With DFT-r2SCAN, we obtain for FePd2Cu2Be5 (space group P4/mmm, #123) a magnetic moment of 0.00 μB per atom. With DFT-r2SCAN, we obtain for NaLiTe (space group Pnma, #62) a shear modulus of 17 GPa and a Young's modulus of 42 GPa. Calculations on LiB (space group P63/mmc, #194) with DFT-r2SCAN yield a volume of 10.9 Å³ per atom. Calculations on YNiIn2 (space group Cmcm, #63) with DFT-r2SCAN yield a bulk modulus of 89 GPa. With DFT-r2SCAN, we obtain for Os4Be2Si3 (space group Amm2, #38) a magnetic moment of 0.00 μB per atom. With DFT-r2SCAN, we obtain for CsLaRu2O7 (space group P4/mmm) a density of 6.00 g/cm³ and a cohesive energy of 5.23 eV/atom. With DFT-PBE, we obtain for NaFe2F5 (space group P21/m, #11) a magnetic moment of 0.00 μB per atom. With DFT-r2SCAN, we obtain for CuAuSn2 (space group P-3m1, #164) a density of 10.00 g/cm³, an energy above competing phases of -14 meV/atom, a cohesive energy of 3.54 eV/atom and a states at Fermi level of 0.32 per eV per atom. Calculations on MnCuP (space group P42/mmc, #131) with r²SCAN+rVV10 yield a formation energy of -0.37 eV per atom. With DFT-r2SCAN, we obtain for TiNbO2 (space group P4mm) a magnetic moment of 0.05 μB per atom. Calculations on LaTiTaO6 (space group P312, #149) with DFT-PBE yield a formation energy of -3.18 eV per atom. Calculations on Mg4O(SO4)3 (space group I-43m) with DFT-PBE yield a formation energy of -1.88 eV per atom. With DFT-r2SCAN, we obtain for CoNi4Zn2Al3 (space group P4/mmm, #123) a volume of 11.6 Å³ per atom. With DFT-r2SCAN, we obtain for Sr4Ni2O3(AsO4)2 (space group R-3m, #166) a magnetic moment of 0.00 μB per atom. With r²SCAN+U, we obtain for Rb4Cr2I7Br2 (space group Pm, #6) a density of 3.71 g/cm³ and an energy above competing phases of 48 meV/atom. With DFT-PBE, we obtain for LiB6S3 (space group R-3, #148) a formation energy of -0.41 eV per atom. Calculations on CsAuSe3 (space group C2/c, #15) with r²SCAN+rVV10 yield a magnetic moment of 0.00 μB per atom. Calculations on Zr2Te3I4 (space group Cm, #8) with r²SCAN+D4 yield a magnetic moment of 0.00 μB per atom. Calculations on Sm2Th3O9 (space group I-4m2) with DFT-r2SCAN yield a density of 8.73 g/cm³ and an energy above competing phases of 62 meV/atom. Calculations on double perovskite Ba2PrTaO6 (space group C2/m, #12) with DFT-r2SCAN yield a density of 7.17 g/cm³ and an energy above competing phases of -39 meV/atom. With DFT-r2SCAN, we obtain for Mn2C (space group P-3m1) a largest atomic moment of 2.52 μB, a magnetisation of 1.90 T, a size of the spin polarisation at Fermi level of 32 % and a lead of parallel spins over the best other order of 19 meV per magnetic atom. Calculations on Li2HfI6 (space group P312, #149) with DFT-HSE06 yield a computed band gap of 2.80 eV. Calculations on UCo2Ga2 (space group I4/mmm, #139) with DFT-r2SCAN yield a largest atomic moment of 2.50 μB, a magnetisation of 0.20 T and a size of the spin polarisation at Fermi level of 31 %. Calculations on Ti2VH6 (space group I4/mmm, #139) with DFT-r2SCAN yield a volume of 6.9 Å³ per atom.